* bare Ru(0001) versus 4H-SiC(0001), with one H on each top Si atom, initial uptake of tricarbonyl(trimethylenemethane)ruthenium with no inhibitor, 10 Pa precursor partial pressure: transition-state theory on rev-vdW-DF2//r²SCAN+rVV10 (no better than guessing on published processes) (remark: this method missed its lab check on sticking probabilities; first steps on ideal surfaces, not a film's selectivity; this approach missed its lab check on selectivity; uptake on Ru(0001) may be too high) uptake rate ratio, Ru(0001) versus H-terminated SiC (log10), at 150 °C 22.7, uptake rate ratio, Ru(0001) versus H-terminated SiC (log10), at 250 °C 18.9, uptake rate ratio, Ru(0001) versus H-terminated SiC (log10), at 350 °C 16.2